cubic HfO2, free holes
functional: r²SCAN + spin-orbit coupling
Seebeck coefficient at 300 K (doping 1e+18 per cm³): 626 μV/K
Seebeck coefficient at 300 K (doping 1e+19 per cm³): 428 μV/K
Seebeck coefficient at 300 K (doping 1e+20 per cm³): 236 μV/K
Seebeck coefficient at 300 K (doping 1e+21 per cm³): 84 μV/K

Te [R-3], electrons
functional: HSE06 + spin-orbit coupling
Seebeck coefficient at 300 K (doping 1e+18 per cm³): -480 μV/K
Seebeck coefficient at 300 K (doping 1e+19 per cm³): -291 μV/K
Seebeck coefficient at 300 K (doping 1e+20 per cm³): -153 μV/K
Seebeck coefficient at 300 K (doping 1e+21 per cm³): -68 μV/K

Ag2SiTe3 [Cmc21], free holes
functional: r²SCAN + spin-orbit coupling
remark: The undoped crystal's own electrons and holes change the coefficient by 10 μV/K or more up to 10¹⁹ per cm³ at 900 K, and the second set's often at heavier doping and lower temperature too. Those values hang on the gap, and on giving electrons and holes the same relaxation time. r2SCAN usually makes a gap too narrow. HSE06 gives these bands a gap of 1.12 eV
Seebeck coefficient at 300 K (doping 1e+18 per cm³): 448 μV/K
Seebeck coefficient at 300 K (doping 1e+19 per cm³): 263 μV/K
Seebeck coefficient at 300 K (doping 1e+20 per cm³): 130 μV/K
Seebeck coefficient at 300 K (doping 1e+21 per cm³): 41 μV/K

BaZnAs2O7 [P21/c], free holes
functional: HSE06 + spin-orbit coupling
remark: The holes are so heavy that they may hop rather than move in bands, which the calculation assumes
Seebeck coefficient at 300 K (doping 1e+18 per cm³): 745 μV/K
Seebeck coefficient at 300 K (doping 1e+19 per cm³): 547 μV/K
Seebeck coefficient at 300 K (doping 1e+20 per cm³): 349 μV/K
Seebeck coefficient at 300 K (doping 1e+21 per cm³): 157 μV/K

TbIr3B2 [P6/mmm], free holes
functional: r²SCAN + spin-orbit coupling
remark: The undoped crystal's own electrons and holes change the coefficient by 10 μV/K or more up to 10²¹ per cm³ at 300 K, up to 10²¹ at 600 K and up to 10²¹ at 900 K, and the second set's often at heavier doping and lower temperature too. Those values, of which some even have their sign reversed, hang on the overlap, and on giving electrons and holes the same relaxation time. r2SCAN can close a real gap. In the DFT code and without spin-orbit coupling, HSE06 gives these bands no gap
Seebeck coefficient at 300 K (doping 1e+18 per cm³): -11 μV/K
Seebeck coefficient at 300 K (doping 1e+19 per cm³): -11 μV/K
Seebeck coefficient at 300 K (doping 1e+20 per cm³): -11 μV/K
Seebeck coefficient at 300 K (doping 1e+21 per cm³): -9 μV/K

CaAgBi [P63mc], free holes
functional: r²SCAN + spin-orbit coupling
remark: The undoped crystal's own electrons and holes change the coefficient by 10 μV/K or more up to 10²⁰ per cm³ at 300 K, up to 10²⁰ at 600 K and up to 10²⁰ at 900 K, and the second set's often at heavier doping and lower temperature too. Those values, of which some even have their sign reversed, hang on the overlap, and on giving electrons and holes the same relaxation time. r2SCAN can close a real gap. HSE06 gives these bands no gap
Seebeck coefficient at 300 K (doping 1e+18 per cm³): -44 μV/K
Seebeck coefficient at 300 K (doping 1e+19 per cm³): -41 μV/K
Seebeck coefficient at 300 K (doping 1e+20 per cm³): 13 μV/K

pyrostilpnite (Ag3SbS3), negative charge carriers (e⁻)
functional: r²SCAN + spin-orbit coupling
Seebeck coefficient at 300 K (doping 1e+18 per cm³): -538 μV/K
Seebeck coefficient at 300 K (doping 1e+19 per cm³): -346 μV/K
Seebeck coefficient at 300 K (doping 1e+20 per cm³): -183 μV/K
Seebeck coefficient at 300 K (doping 1e+21 per cm³): -66 μV/K

BiSiF7 [P21], holes
functional: HSE06 + spin-orbit coupling
Seebeck coefficient at 300 K (doping 1e+18 per cm³): 620 μV/K
Seebeck coefficient at 300 K (doping 1e+19 per cm³): 422 μV/K
Seebeck coefficient at 300 K (doping 1e+20 per cm³): 229 μV/K
Seebeck coefficient at 300 K (doping 1e+21 per cm³): 74 μV/K